Formula  Space group  System  Method  Result
BiV2F9  #150  -  DFT (PBEsol)  density of electronic states g(E) within roughly 0.4 eV on either side of the Fermi level 0.456 states/eV per atom; spin polarization near the Fermi level 100 %; largest local magnetic moment (spin contribution) 1.859 Bohr magnetons
Sn3SSe3Te2  #156  ordered, space group P3m1, 12% unlike pairs  r2SCAN+D3(BJ)  density of electronic states g(E) within roughly 0.4 eV on either side of the Fermi level 0.219 states/eV per atom; energy relative to the P3m1 ordering with 25% unlike pairs -0.254 meV per atom
Ta4Nb7  #2  (001)-plane biaxial strain: -1.5%  BEEF-vdW  density of electronic states g(E) within roughly 0.4 eV on either side of the Fermi level 1.412 states/eV per atom
VSiC2  #156  +0.5% [11-20] uniaxial strain  HSE12s  density of electronic states g(E) within roughly 0.4 eV on either side of the Fermi level 0.217 states/eV per atom